Computed values

Within r2SCAN with HSE06 band edges, Cu on H-terminated diamond(001) (remark: this method failed its lab check) is found to have a Schottky barrier to the conduction band of 4.73 eV and a Schottky barrier to the valence band of 0.57 eV.
Within r2SCAN+rVV10 with HSE06 band edges, Li(110) on SrF2(111) is found to have a Schottky barrier to the conduction band of 1.56 eV.